| crystal | case | functional | remark | d_min(O–Ru), adsorbate O to surface Ru [angstrom] | O–O bond length in the adsorbate [angstrom] |
|---|---|---|---|---|---|
| O2 adsorbed on Ru(0001) precovered with 2.9 tmm per nm² | 1.02 nm² cell, tmm: trimethylenemethane | rev-vdW-DF2 | an adsorbed state may be short-lived | 2.00 | 1.48 |